Simulation summary

Compound, Symmetry, Theory, Real part of the dielectric function at 633 nm, ε″(633 nm)
orthorhombic intermetallic Y3Pd2Ga7, Cmmm, r2SCAN, -8.3, 20
tetragonal intermetallic Nb3PdCu, I4mm, r2SCAN, 3.9, 30
tetragonal scandium bismuth telluride Sc5Bi4Te, I4/m, r2SCAN+rVV10, 10, 15
SrRhPtSn2, P4/nmm, r2SCAN, -12, 16